Simulation summary

* InGaZnO4 quenched into the amorphous state at 270 K ps⁻¹, O atom (bonded to 1 In and 2 Ga; to 2 In and 2 Ga without the defect; 3.79 Å from the defect) at interstitial H (charge -1; as a hydroxyl; nearest metals Ga at 2.2 Å, In at 2.6 Å, In at 2.6 Å, Zn at 2.9 Å and In at 3.4 Å): r2SCAN (remark: such values missed their lab check; a learned potential made the glass; it may ionize in a larger cell; metals trap two of the electrons, and in HSE06 such forms are almost never as stable as charge +1) ¹⁷O quadrupole coupling C_Q (eQV_zz/h) 4.75 MHz, η_Q 0.88